Ba4Pd (Pm-3m) by r²SCAN+rVV10 (remark: doubtful: it includes the strain energy of another functional's geometry) -> enthalpy of formation -0.23 eV per atom